DFT results

r2SCAN on r2SCAN+rVV10 geometries run on clean Cu2O(111) surface, Cl atom (bonded to Si, and to Cu of the surface) of intact adsorbed SiMe3Cl, adsorbed at an areal density of 0.81/nm² (remark: another termination may be more stable; the surface is metastable, as it has a lower form; includes a rearrangement of the slab; at best metastable, as a reacted form is lower) finished: Bader charge of Cl (ground state) = -0.72 e, Bader charge of Cl (with the core hole, counting its charge) = -0.07 e, adsorbate's gain of Bader electrons with the core hole (which overstates the charge transfer) = 0.22